According to DFT-HSE06, monoclinic Ag₂Br₃ (silver bromide) [C2/m] has a maximum absolute local magnetic moment on Ag (atomic-sphere integration) of 0.24 μB and a maximum absolute local magnetic moment on Br (atomic-sphere integration) of 0.11 μB.
At the DFT-HSE06 level, monoclinic Ag₃InCl₂F₆ [C2/m] shows a maximum absolute local magnetic moment on Ag (atomic-sphere integration) of 0.44 μB and a maximum absolute local magnetic moment on Cl (atomic-sphere integration) of 0.24 μB.
According to DFT-HSE06, tetragonal BaGdAgFeO₅ [P4mm] has a maximum absolute local magnetic moment on Gd (atomic-sphere integration) of 6.91 μB, a maximum absolute local magnetic moment on Fe (atomic-sphere integration) of 3.73 μB, a maximum absolute local magnetic moment on Ag (atomic-sphere integration) of 0.33 μB and a maximum absolute local magnetic moment on O (atomic-sphere integration) of 0.26 μB.
At the DFT-HSE06 level, cubic CaCu₃Ir₄O₁₂ (calcium copper iridium oxide) [Im3̄] shows a maximum absolute local magnetic moment on Cu (atomic-sphere integration) of 0.69 μB and a maximum absolute local magnetic moment on Ir (atomic-sphere integration) of 0.45 μB.
At the DFT-HSE06 level, triclinic Li₂Fe₂TiO₅ (lithium iron titanium oxide) [P1] shows a maximum absolute local magnetic moment on Fe (atomic-sphere integration) of 3.48 μB and a maximum absolute local magnetic moment on O (atomic-sphere integration) of 0.11 μB.
At the DFT-HSE06 level, cubic Cs₂KRuF₆ (cesium potassium ruthenium fluoride) [Fm3̄m] shows a maximum absolute local magnetic moment on Ru (atomic-sphere integration) of 0.66 μB.
According to DFT-HSE06, monoclinic Cs₃CuMn₂Cl₉ (cesium copper manganese chloride) [C2/m] has a maximum absolute local magnetic moment on Mn (atomic-sphere integration) of 4.40 μB and a maximum absolute local magnetic moment on Cu (atomic-sphere integration) of 0.62 μB.
According to DFT-HSE06, monoclinic Cr₂Te₄O₁₁ [P2₁/c] has a maximum absolute local magnetic moment on Cr (atomic-sphere integration) of 2.43 μB.
According to DFT-HSE06, V2Sb(PO4)3 [C2/c] has a maximum absolute local magnetic moment on V (atomic-sphere integration) of 1.51 μB.
At the DFT-HSE06 level, Ba2YCrO6 [Fm-3m] shows a maximum absolute local magnetic moment on Cr (atomic-sphere integration) of 0.94 μB.
At the DFT-HSE06 level, tetragonal Fr₃MoF₈ (francium molybdenum fluoride) [I4̄2m] shows a maximum absolute local magnetic moment on Mo (atomic-sphere integration) of 0.60 μB.
At the DFT-HSE06 level, trigonal SrFeOsO₆ (strontium iron osmium oxide) [P312] shows a maximum absolute local magnetic moment on Fe (atomic-sphere integration) of 4.00 μB and a maximum absolute local magnetic moment on Os (atomic-sphere integration) of 0.42 μB.
According to DFT-HSE06, trigonal Rb₃Ce(PO₄)₂ [P3̄m1] has a maximum absolute local magnetic moment on Ce (atomic-sphere integration) of 0.94 μB.
At the DFT-HSE06 level, monoclinic Pb₄VSb₃O₁₃ [Cm] shows a maximum absolute local magnetic moment on V (atomic-sphere integration) of 1.55 μB.
At the DFT-HSE06 level, triclinic MnSb₃(PO₄)₆ [P1] shows a maximum absolute local magnetic moment on Mn (atomic-sphere integration) of 3.36 μB.
At the DFT-HSE06 level, Na2YMnO4 [C2/c] shows a maximum absolute local magnetic moment on Mn (atomic-sphere integration) of 3.37 μB.